InGa4P4As (space group No. 160)
functional: PBEsol
elastic constant C13: 38.48 GPa
elastic constant C33: 158.5 GPa
elastic constant C44: 39.82 GPa
Poisson's ratio (Hill average): 0.254
Vickers hardness (empirical estimate): 6.817 GPa
longitudinal speed of sound in a polycrystal: 5.486 km/s

IrPt4Ni7 (space group No. 164)
functional: PBEsol
elastic constant C13: 151.3 GPa
elastic constant C33: 414.9 GPa
elastic constant C44: 99.15 GPa
largest spin moment on one atom: 0.768 μB
Poisson's ratio (Hill average): 0.304

Ni7Cu2 (space group No. 189)
functional: r²SCAN
elastic constant C13: 113.1 GPa
elastic constant C33: 355.8 GPa
elastic constant C44: 41.39 GPa
largest spin moment on one atom: 0.788 μB
Poisson's ratio (Hill average): 0.346
longitudinal speed of sound in a polycrystal: 5.573 km/s

Co3Ni4Cu (space group No. 99)
functional: PBEsol
elastic constant C13: 184.4 GPa
elastic constant C33: 299.9 GPa
elastic constant C44: 147.3 GPa
largest spin moment on one atom: 1.724 μB
Poisson's ratio (Hill average): 0.300

Zr5Fe4Co (space group No. 123)
functional: PBEsol
elastic constant C13: 122.9 GPa
elastic constant C33: 237.4 GPa
elastic constant C44: 45.88 GPa
largest spin moment on one atom: 0.529 μB
Poisson's ratio (Hill average): 0.352
longitudinal speed of sound in a polycrystal: 5.476 km/s

Fe5CoPd2Ni2 (space group P4/mmm)
functional: PBEsol
elastic constant C13: 191.9 GPa
elastic constant C33: 269.6 GPa
elastic constant C44: 120.2 GPa
largest spin moment on one atom: 2.884 μB
Poisson's ratio (Hill average): 0.334

Hf2ZrCo3 (space group No. 123)
functional: PBEsol
elastic constant C13: 140.4 GPa
elastic constant C44: 48.91 GPa
Poisson's ratio (Hill average): 0.370
longitudinal speed of sound in a polycrystal: 4.323 km/s
transverse speed of sound in a polycrystal: 1.966 km/s
elastic Debye temperature: 266.2 K

Fe6AlGaSi4 (space group P6/mmm)
functional: r²SCAN
elastic constant C13: 54.78 GPa
elastic constant C33: 311.2 GPa
elastic constant C44: 76.77 GPa
highest zone-centre vibration of the computed cell: 455.1 cm⁻¹
largest spin moment on one atom: 1.899 μB
orbital moment of the most magnetic element: 0.047 μB

SrNiSi2 (space group No. 160)
functional: PBEsol
elastic constant C13: 43.95 GPa
elastic constant C33: 110.5 GPa
elastic constant C44: 39.76 GPa
Poisson's ratio (Hill average): 0.278
longitudinal speed of sound in a polycrystal: 5.686 km/s
transverse speed of sound in a polycrystal: 3.155 km/s

Ni8P (space group No. 139)
functional: PBEsol
elastic constant C13: 200.4 GPa
elastic constant C33: 299.6 GPa
elastic constant C44: 119.8 GPa
largest spin moment on one atom: 0.334 μB
Poisson's ratio (Hill average): 0.347
longitudinal speed of sound in a polycrystal: 6.164 km/s

ScBiTe3 (space group No. 160)
functional: rVV10
elastic constant C13: 20.86 GPa
elastic constant C33: 50.36 GPa
elastic constant C44: 20.06 GPa
Poisson's ratio (Hill average): 0.259

MgTaRh2 (space group No. 139)
functional: PBEsol
elastic constant C13: 180.8 GPa
elastic constant C33: 269.3 GPa
elastic constant C44: 100.7 GPa
Poisson's ratio (Hill average): 0.330
longitudinal speed of sound in a polycrystal: 5.231 km/s
transverse speed of sound in a polycrystal: 2.638 km/s